DFT results

hafnium tantalum molybdenum carbide (Hf2Ta3Mo3C8) (space group P1, #1) | HSEsol | density of states within about 0.4 eV of the Fermi level 0.216 states/eV per atom
Ca-Au-Zn compound CaAuZn3 (space group Cmcm, #63), (110) surface plane, t_film = 15.3 Å | LDA | work function 3.68 eV
Li2TlAsSe4 (space group I-42m, #121) | HSE06 | volume 25.9 Å³/atom
calcium aluminum oxide (Ca3AlO) (space group Pm-3m, #221), Fe dopant on an Al site, 12.5% Fe doping | BLYP+SOC (remark: doubtful) | net spin moment of the cell 1.626 μB
Y-Fe-Ga compound Y8FeGa2 (space group C2/m, #12) | LDA (remark: doubtful: it includes the strain energy of another functional's geometry) | formation energy -0.20 eV/atom
ZrPdSi (space group Pnma), Cd substituting for Pd, 1 in 8 | PET-OMat-S (machine-learned potential) | substitution energy 2.08 eV
wolframite-type gallium tantalate (001) surface, t_film = 9.9 Å | LDA | ionization energy 7.07 eV
Nb-W-Mo compound Nb2W3Mo4 (space group P-3m1, #164), (11-20) surface plane, t_film = 6.7 Å | r²SCAN | surface energy 3.20 J/m2
Ti-Pd-Al compound Ti3PdAl2 (space group Cmmm, #65), (100) surface plane, t_film = 7.6 Å | SevenNet-0 (machine-learned potential) | surface energy 1.71 J/m2
Fe-Ni compound Fe4Ni (space group R-3m, #166), (10-11) surface plane, t_film = 8.4 Å | EAM (force field) | surface energy 1.63 J/m2
C14 Be2W (space group P63/mmc, #194), neutral W monovacancy, 36 atoms per supercell | PBEsol | density of states within about 0.4 eV of the Fermi level 0.255 states/eV per atom
HgFeC4N4S4 (space group I-4), B substituting for C, 12.5% B | r²SCAN | net spin moment of the cell 9 μB | largest spin moment on one atom 3.619 μB